Compound	Symmetry	Case	Theory	Result
Mn₃Co₂Pt₃Ni₄	P4mm, #99	silver incorporated on the nickel sublattice (next to 4 Mn, 4 Ni and 4 Pt), 25% Ag-doped	WC	density of states within about 0.4 eV of the Fermi energy 1.068 states/eV per atom; spin polarization P close to the Fermi level -14.14 %; net spin magnetic moment per cell 16.17 μB; largest local spin magnetic moment μ_spin 3.667 μB
Rh₂NiZn₄	I4/mmm, #139	gold incorporated on the zinc sublattice, substituted fraction x = 1/16	vdW-DF2	density of states within about 0.4 eV of the Fermi energy 0.315 states/eV per atom
MgPd4In3	I4/mmm	-	PBEsol	density of states within about 0.4 eV of the Fermi energy 0.347 states/eV per atom
ScPdAuCu	I-4m2, #119	-	HISS	density of states within about 0.4 eV of the Fermi energy 0.307 states/eV per atom
Pd3Ge	I4/mcm	Li substituting for Pd (13-fold site), 1 in 24	PBEsol	density of states within about 0.4 eV of the Fermi energy 0.294 states/eV per atom
Sc2S	P63mc	neutral Sc vacancy (site 1 of 2), 24-atom cell	vdW-DF3-opt1	density of states within about 0.4 eV of the Fermi energy 0.948 states/eV per atom
La₂Au₄Al₃Si	P-4m2, #115	-	WC	density of states within about 0.4 eV of the Fermi energy 0.512 states/eV per atom
Sc5CCl8	C2/m	I substituting for Cl (site 2 of 4), 1 in 16	r2SCAN+SOC	density of states within about 0.4 eV of the Fermi energy 0.344 states/eV per atom